Calculated properties

- CuZrHfSi4 [#63]: MACE-MPA-0 (machine-learned potential) VRH shear modulus G 99.26 GPa, E_Hill 243.1 GPa, ν_VRH 0.225, speed of sound (longitudinal, polycrystalline) 6.458 km s⁻¹, polycrystalline shear wave velocity 3.849 km s⁻¹, elastic Debye temperature θ_D 505.8 K
- Co2RhIr3Ru4 [#5]: PET-OMat-S (machine-learned potential) VRH shear modulus G 170.9 GPa, E_Hill 423.2 GPa, maximum zone-centre vibrational frequency of the computational cell 231.7 cm^-1, enthalpy of mixing ΔH_mix from the Immm end members Ru2Rh2Co and Ru2Ir2Co -3.433 meV atom⁻¹, ν_VRH 0.238, speed of sound (longitudinal, polycrystalline) 5.790 km s⁻¹
- ordered Mg0.5Cd0.25Hg0.25Se [#82]: PET-OMAD-S (machine-learned potential) VRH shear modulus G 13.12 GPa, E_Hill 36.06 GPa, elastic stiffness coefficient c11 57.10 GPa, elastic stiffness coefficient c12 42.90 GPa, elastic stiffness coefficient c13 43.26 GPa, elastic stiffness coefficient c33 59.34 GPa
- ordered Mg0.5Hg0.5SiAs2 [#40]: SevenNet-0 (machine-learned potential) VRH shear modulus G 12.40 GPa, E_Hill 34.47 GPa, ν_VRH 0.390, speed of sound (longitudinal, polycrystalline) 3.789 km s⁻¹, polycrystalline shear wave velocity 1.609 km s⁻¹, elastic Debye temperature θ_D 184.8 K
- Sr2CaAg6 [P6/mmm]: PET-OMAD-S (machine-learned potential) VRH shear modulus G 17.78 GPa, E_Hill 46.98 GPa, elastic stiffness coefficient c11 90.32 GPa, elastic stiffness coefficient c12 56.43 GPa, elastic stiffness coefficient c13 27.79 GPa, elastic stiffness coefficient c33 41.31 GPa
- Ni9Co3Fe4 [#115]: EAM (force field) VRH shear modulus G 65.15 GPa, E_Hill 172.1 GPa, elastic stiffness coefficient c11 197.8 GPa, elastic stiffness coefficient c12 140.7 GPa, elastic stiffness coefficient c13 140.7 GPa, elastic stiffness coefficient c33 197.9 GPa
- ScZr3S [Pm-3m]: MACE-MPA-0 (machine-learned potential) VRH shear modulus G 39.57 GPa, E_Hill 104.6 GPa, elastic stiffness coefficient c11 198.8 GPa, elastic stiffness coefficient c12 47.25 GPa, elastic stiffness coefficient c44 24.82 GPa, ν_VRH 0.322
- Cu2SnTeS2 [Cc]: SevenNet-0 (machine-learned potential) VRH shear modulus G 12.76 GPa, E_Hill 35.37 GPa, maximum zone-centre vibrational frequency of the computational cell 272.3 cm^-1, enthalpy of mixing ΔH_mix from the Cc end members Cu2SnS3 and Cu2SnTe3 27.89 meV atom⁻¹, ν_VRH 0.387, speed of sound (longitudinal, polycrystalline) 3.635 km s⁻¹
- ordered In0.8Ga0.2As0.8Sb0.2 [#119]: PBEsol VRH shear modulus G 25.84 GPa, E_Hill 66.88 GPa, elastic stiffness coefficient c11 92.70 GPa, elastic stiffness coefficient c12 27.70 GPa, elastic stiffness coefficient c13 42.57 GPa, elastic stiffness coefficient c33 76.00 GPa
- Hg2CdS3 [#9]: Stillinger-Weber (force field) VRH shear modulus G 29.35 GPa, E_Hill 76.67 GPa, ν_VRH 0.306, speed of sound (longitudinal, polycrystalline) 3.947 km s⁻¹, polycrystalline shear wave velocity 2.086 km s⁻¹, elastic Debye temperature θ_D 237.4 K
- Rh2TiGe [#139]: PET-OMAD-S (machine-learned potential) VRH shear modulus G 75.15 GPa, E_Hill 200.8 GPa, ν_VRH 0.336, speed of sound (longitudinal, polycrystalline) 5.571 km s⁻¹, polycrystalline shear wave velocity 2.771 km s⁻¹, elastic Debye temperature θ_D 385.6 K
- TlHgYMg [#216]: PBEsol VRH shear modulus G 21.52 GPa, E_Hill 57.88 GPa, elastic stiffness coefficient c11 85.09 GPa, elastic stiffness coefficient c12 50.81 GPa, elastic stiffness coefficient c44 25.05 GPa, ν_VRH 0.345
- Bi3Cs3S3Te2Se [#8]: HSE06 VRH shear modulus G 16.70 GPa, E_Hill 41.78 GPa, enthalpy of mixing ΔH_mix from the R3m end members CsBiSTe and CsBiSSe 5.280 meV atom⁻¹, ν_VRH 0.251, speed of sound (longitudinal, polycrystalline) 2.937 km s⁻¹, polycrystalline shear wave velocity 1.693 km s⁻¹
- CaMnRuGe2 [I-4m2]: PET-OMat-S (machine-learned potential) VRH shear modulus G 45.51 GPa, E_Hill 116.6 GPa, elastic stiffness coefficient c11 135.5 GPa, elastic stiffness coefficient c12 51.56 GPa, elastic stiffness coefficient c13 71.25 GPa, elastic stiffness coefficient c33 143.3 GPa
- In4Ca2SrO9 [#155]: SevenNet-0+D3(BJ) (machine-learned potential) VRH shear modulus G 37.77 GPa, E_Hill 103.1 GPa, elastic stiffness coefficient c11 203.2 GPa, elastic stiffness coefficient c12 106.0 GPa, elastic stiffness coefficient c13 74.14 GPa, elastic stiffness coefficient c33 225.2 GPa
- ordered In0.5Ga0.25Al0.25P0.5As0.5 [#5]: PBEsol VRH shear modulus G 36.40 GPa, E_Hill 92.88 GPa, enthalpy of mixing ΔH_mix from the Fmm2 end members Ga3AlP2As2 and In3AlP2As2 2.063 meV atom⁻¹, ν_VRH 0.276, Vickers hardness predicted by an empirical model 5.496 GPa, speed of sound (longitudinal, polycrystalline) 5.020 km s⁻¹
- WV2HfN2 [#99]: MACE-MPA-0 (machine-learned potential) VRH shear modulus G 116.2 GPa, E_Hill 305.4 GPa, elastic stiffness coefficient c11 472.9 GPa, elastic stiffness coefficient c12 216.4 GPa, elastic stiffness coefficient c13 178.4 GPa, elastic stiffness coefficient c33 386.8 GPa
- Zn3AgBa2Sb4 [#115]: PBEsol VRH shear modulus G 23.69 GPa, E_Hill 62.05 GPa, elastic stiffness coefficient c11 81.36 GPa, elastic stiffness coefficient c12 48.44 GPa, elastic stiffness coefficient c13 35.41 GPa, elastic stiffness coefficient c33 88.22 GPa
- FePt4Ni3 [I4/mmm]: PET-OMat-S (machine-learned potential) VRH shear modulus G 90.29 GPa, E_Hill 216.9 GPa, elastic stiffness coefficient c11 208.7 GPa, elastic stiffness coefficient c12 76.65 GPa, elastic stiffness coefficient c13 80.85 GPa, elastic stiffness coefficient c33 195.7 GPa
- PtCo4Fe4 [#44]: EAM (force field) VRH shear modulus G 34.67 GPa, E_Hill 97.01 GPa, maximum zone-centre vibrational frequency of the computational cell 269.8 cm^-1, ν_VRH 0.399, speed of sound (longitudinal, polycrystalline) 4.435 km s⁻¹, polycrystalline shear wave velocity 1.816 km s⁻¹
- ordered Hf0.2Zr0.4Ti0.4N [#71]: PET-OMat-S (machine-learned potential) VRH shear modulus G 134.8 GPa, E_Hill 343.0 GPa, ν_VRH 0.273, speed of sound (longitudinal, polycrystalline) 7.406 km s⁻¹, polycrystalline shear wave velocity 4.141 km s⁻¹, elastic Debye temperature θ_D 614.7 K
- NbNi [P4/mmm]: PET-OMat-S (machine-learned potential) VRH shear modulus G 52.33 GPa, E_Hill 143.0 GPa, elastic stiffness coefficient c11 310.9 GPa, elastic stiffness coefficient c12 103.9 GPa, elastic stiffness coefficient c13 124.3 GPa, elastic stiffness coefficient c33 277.4 GPa; vs experiment: NbNi (amorphous): Young's modulus 129.4 GPa
- CuAu3Hf2 [#99]: PET-MAD-S 1.6 (machine-learned potential) VRH shear modulus G 30.76 GPa, E_Hill 86.21 GPa, elastic stiffness coefficient c11 151.8 GPa, elastic stiffness coefficient c12 145.6 GPa, elastic stiffness coefficient c13 119.8 GPa, elastic stiffness coefficient c33 258.2 GPa
- Ca2ZnNBi [#11]: MACE-MPA-0 (machine-learned potential) (remark: doubtful: it relaxed to a cell whose proportions differ from the given one's by over 8%) VRH shear modulus G 21.05 GPa, E_Hill 55.01 GPa, ν_VRH 0.307, speed of sound (longitudinal, polycrystalline) 3.750 km s⁻¹, polycrystalline shear wave velocity 1.980 km s⁻¹, elastic Debye temperature θ_D 232.4 K
- AuMgCa2 [#123]: PET-OMAD-S (machine-learned potential) VRH shear modulus G 17.48 GPa, E_Hill 45.01 GPa, elastic stiffness coefficient c11 58.59 GPa, elastic stiffness coefficient c12 27.91 GPa, elastic stiffness coefficient c13 28.94 GPa, elastic stiffness coefficient c33 37.39 GPa
- RhRuCaAs2 [#119]: PET-OMAD-S (machine-learned potential) (remark: doubtful: it relaxed to a cell whose proportions differ from the given one's by over 8%) VRH shear modulus G 49.04 GPa, E_Hill 126.3 GPa, elastic stiffness coefficient c11 198.0 GPa, elastic stiffness coefficient c12 78.02 GPa, elastic stiffness coefficient c13 63.52 GPa, elastic stiffness coefficient c33 119.3 GPa
- Ga3Ir3Ti2HfCa3 [#44]: PBEsol VRH shear modulus G 53.30 GPa, E_Hill 141.1 GPa, maximum zone-centre vibrational frequency of the computational cell 309.6 cm^-1, enthalpy of mixing ΔH_mix from the F-43m end members CaTiIrGa and CaHfIrGa -0.168 meV atom⁻¹, ν_VRH 0.323, speed of sound (longitudinal, polycrystalline) 4.558 km s⁻¹
- BaHBrCl [#6]: PET-MAD-S 1.6 (machine-learned potential) VRH shear modulus G 7.81 GPa, E_Hill 21.52 GPa, maximum zone-centre vibrational frequency of the computational cell 4429 cm^-1, enthalpy of mixing ΔH_mix from the P2/m end members BaHBr2 and BaHCl2 12.02 meV atom⁻¹, ν_VRH 0.377, speed of sound (longitudinal, polycrystalline) 3.189 km s⁻¹
- Cs2PdSe2 [Pbam]: MACE-MPA-0 (machine-learned potential) VRH shear modulus G 11.02 GPa, E_Hill 28.96 GPa, maximum zone-centre vibrational frequency of the computational cell 205.1 cm^-1, ν_VRH 0.314, speed of sound (longitudinal, polycrystalline) 2.800 km s⁻¹, polycrystalline shear wave velocity 1.457 km s⁻¹
- W3RuIr2 [P4/mmm]: PET-OMat-S (machine-learned potential) VRH shear modulus G 161.5 GPa, E_Hill 414.3 GPa, elastic stiffness coefficient c11 605.2 GPa, elastic stiffness coefficient c12 110.0 GPa, elastic stiffness coefficient c13 229.8 GPa, elastic stiffness coefficient c33 509.6 GPa
- Sn4PbSTe4 [#139]: PET-OMAD-S (machine-learned potential) VRH shear modulus G 22.25 GPa, E_Hill 57.08 GPa, elastic stiffness coefficient c11 73.17 GPa, elastic stiffness coefficient c12 52.01 GPa, elastic stiffness coefficient c13 4.60 GPa, elastic stiffness coefficient c33 125.1 GPa
- GaCuGe [#216]: PET-MAD-S 1.6 (machine-learned potential) VRH shear modulus G 32.48 GPa, E_Hill 86.79 GPa, elastic stiffness coefficient c11 122.6 GPa, elastic stiffness coefficient c12 71.13 GPa, elastic stiffness coefficient c44 37.95 GPa, ν_VRH 0.336